Y$_2$Pd$_2$In (P4/mbm), r2SCAN structure by LAK -> product ρλ of resistivity and mean free path (constant mean free path, along a) 25.4 ×10⁻¹⁶ Ω m², product ρλ of resistivity and mean free path (constant mean free path, along c) 15.7 ×10⁻¹⁶ Ω m², product ρλ of resistivity and mean free path (constant mean free path, from the conductivity's mean over directions) 21.1 ×10⁻¹⁶ Ω m²
TlCu$_2$S$_2$ (I4/mmm), r2SCAN structure by LAK -> product ρλ of resistivity and mean free path (constant mean free path, along a) 16.5 ×10⁻¹⁶ Ω m², product ρλ of resistivity and mean free path (constant mean free path, along c) 63.7 ×10⁻¹⁶ Ω m², product ρλ of resistivity and mean free path (constant mean free path, from the conductivity's mean over directions) 21.9 ×10⁻¹⁶ Ω m²
YB12 (Fm-3m), r2SCAN structure by HSE06 -> product ρλ of resistivity and mean free path (constant mean free path) 18.7 ×10⁻¹⁶ Ω m²
YNi4Si (Cmmm), r2SCAN structure, axes c < a < b by PBEsol -> product ρλ of resistivity and mean free path (constant mean free path, along a) 14.5 ×10⁻¹⁶ Ω m², product ρλ of resistivity and mean free path (constant mean free path, along b) 9.44 ×10⁻¹⁶ Ω m², product ρλ of resistivity and mean free path (constant mean free path, along c) 10.3 ×10⁻¹⁶ Ω m², product ρλ of resistivity and mean free path (constant mean free path, from the conductivity's mean over directions) 11.0 ×10⁻¹⁶ Ω m²
titanium tin carbide MAX phase by PBEsol (remark: not checked against measurements) -> product ρλ of resistivity and mean free path (constant mean free path, along a) 10.6 ×10⁻¹⁶ Ω m², product ρλ of resistivity and mean free path (constant mean free path, along c) 25.6 ×10⁻¹⁶ Ω m², product ρλ of resistivity and mean free path (constant mean free path, averaged over directions) 13.2 ×10⁻¹⁶ Ω m²
RbAu5 (P6/mmm), r2SCAN structure by HSE06 -> product ρλ of resistivity and mean free path (constant mean free path, along a) 22.7 ×10⁻¹⁶ Ω m², product ρλ of resistivity and mean free path (constant mean free path, along c) 14.4 ×10⁻¹⁶ Ω m², product ρλ of resistivity and mean free path (constant mean free path, from the conductivity's mean over directions) 19.0 ×10⁻¹⁶ Ω m²
Ti$_3$B$_4$ (Immm), r2SCAN structure, axes a < b < c by PBEsol -> product ρλ of resistivity and mean free path (constant mean free path, along a) 8.60 ×10⁻¹⁶ Ω m², product ρλ of resistivity and mean free path (constant mean free path, along b) 19.0 ×10⁻¹⁶ Ω m², product ρλ of resistivity and mean free path (constant mean free path, along c) 21.1 ×10⁻¹⁶ Ω m², product ρλ of resistivity and mean free path (constant mean free path, from the conductivity's mean over directions) 13.9 ×10⁻¹⁶ Ω m²
Lu$_2$NiSn$_6$ (Cmmm), r2SCAN structure, axes a < c < b by PBEsol -> product ρλ of resistivity and mean free path (constant mean free path, along a) 12.6 ×10⁻¹⁶ Ω m², product ρλ of resistivity and mean free path (constant mean free path, along b) 38.5 ×10⁻¹⁶ Ω m², product ρλ of resistivity and mean free path (constant mean free path, along c) 16.3 ×10⁻¹⁶ Ω m², product ρλ of resistivity and mean free path (constant mean free path, from the conductivity's mean over directions) 18.0 ×10⁻¹⁶ Ω m²
CaNi$_2$Ge$_2$ (I4/mmm) by r²SCAN (remark: not checked against measurements) -> product ρλ of resistivity and mean free path (constant mean free path, along a) 9.04 ×10⁻¹⁶ Ω m², product ρλ of resistivity and mean free path (constant mean free path, along c) 11.8 ×10⁻¹⁶ Ω m², product ρλ of resistivity and mean free path (constant mean free path, averaged over directions) 9.80 ×10⁻¹⁶ Ω m²
Nb$_4$CuSi (P4/mcc), r2SCAN structure by HSE06 -> product ρλ of resistivity and mean free path (constant mean free path, along a) 18.8 ×10⁻¹⁶ Ω m², product ρλ of resistivity and mean free path (constant mean free path, along c) 9.27 ×10⁻¹⁶ Ω m², product ρλ of resistivity and mean free path (constant mean free path, from the conductivity's mean over directions) 14.0 ×10⁻¹⁶ Ω m²
LuCu2Si2 (I4/mmm), r2SCAN structure by PBEsol -> product ρλ of resistivity and mean free path (constant mean free path, along a) 17.5 ×10⁻¹⁶ Ω m², product ρλ of resistivity and mean free path (constant mean free path, along c) 16.3 ×10⁻¹⁶ Ω m², product ρλ of resistivity and mean free path (constant mean free path, from the conductivity's mean over directions) 17.1 ×10⁻¹⁶ Ω m²
Lu$_5$NiPb$_3$ (P6$_3$/mcm), r2SCAN structure by r²SCAN -> product ρλ of resistivity and mean free path (constant mean free path, along a) 30.4 ×10⁻¹⁶ Ω m², product ρλ of resistivity and mean free path (constant mean free path, along c) 16.3 ×10⁻¹⁶ Ω m², product ρλ of resistivity and mean free path (constant mean free path, from the conductivity's mean over directions) 23.6 ×10⁻¹⁶ Ω m²
B20 PtAl by PBEsol (remark: not checked against measurements) -> product ρλ of resistivity and mean free path (constant mean free path) 36.9 ×10⁻¹⁶ Ω m²
NiGe2 (Cmce), r2SCAN structure, axes c < b < a by HSE06 -> product ρλ of resistivity and mean free path (constant mean free path, along a) 20.4 ×10⁻¹⁶ Ω m², product ρλ of resistivity and mean free path (constant mean free path, along b) 10.4 ×10⁻¹⁶ Ω m², product ρλ of resistivity and mean free path (constant mean free path, along c) 10.3 ×10⁻¹⁶ Ω m², product ρλ of resistivity and mean free path (constant mean free path, from the conductivity's mean over directions) 12.4 ×10⁻¹⁶ Ω m²
HfCuSi$_2$ (P4/nmm), r2SCAN structure by PBEsol -> product ρλ of resistivity and mean free path (constant mean free path, along a) 13.1 ×10⁻¹⁶ Ω m², product ρλ of resistivity and mean free path (constant mean free path, along c) 20.6 ×10⁻¹⁶ Ω m², product ρλ of resistivity and mean free path (constant mean free path, from the conductivity's mean over directions) 14.9 ×10⁻¹⁶ Ω m²
TiPdGe (Pnma), r2SCAN structure, axes b < a < c by r²SCAN (remark: its Fermi surface is small, so slight doping could change this greatly) -> product ρλ of resistivity and mean free path (constant mean free path, along a) 194 ×10⁻¹⁶ Ω m², product ρλ of resistivity and mean free path (constant mean free path, along b) 127 ×10⁻¹⁶ Ω m², product ρλ of resistivity and mean free path (constant mean free path, along c) 170 ×10⁻¹⁶ Ω m², product ρλ of resistivity and mean free path (constant mean free path, from the conductivity's mean over directions) 159 ×10⁻¹⁶ Ω m²